First-principles data

hafnium tantalum silicide (HfTaSi2) (R-3m, No. 166), (11-20)-oriented surface, t_film = 5.5 Å
functional: PET-OMat-S (machine-learned potential)
surface energy: 1.8 J/m2

H2CuSO5 (P-1)
functional: PBE+D3(BJ)
largest spin moment on one atom: 0.643 μB

ordered Mg0.2Zn0.8S0.2Se0.8(11-20) surface (R3m, No. 160), t_film = 6.0 Å
functional: PET-OMat-S+D3(BJ) (machine-learned potential)
surface energy: 0.6 J/m2

CdMgSSe (R3m), neutral S-on-Se antisite, 28-atom cell, from the pure elements
functional: MACE-MPA-0+D3(BJ) (machine-learned potential)
defect formation energy: -0.4 eV

Co-Al compound CoAl6, (100) film, ~9 Å thick ({310} of the parent cubic lattice), outermost Al replaced by Cu
functional: DFT (PBE)
density of states within about 0.2 eV of the Fermi level: 0.389 states/eV per atom

cesium hexafluoroantimonate(11-20) surface (R-3, No. 148), t_film = 4.1 Å
functional: HSE06@PBE
electron affinity: 3.4 eV

Ni6PGaSn (P-6, No. 174)
functional: PET-OMat-S (machine-learned potential)
shear modulus (Hill average): 49.11 GPa
Young's modulus (Hill average): 133.4 GPa
highest zone-centre vibration of the computed cell: 421.9 cm⁻¹
energy of mixing from Ni6PSn2 and Ni6PGa2 in the P-62m structure: 6.340 meV/atom

alpha-quartz germanium dioxide, neutral Ge monovacancy, in the germanium-rich limit, using a cell of 27 atoms
functional: DFT (PBE)
remark: doubtful: it includes the strain energy of another functional's geometry
defect formation energy: 11.0 eV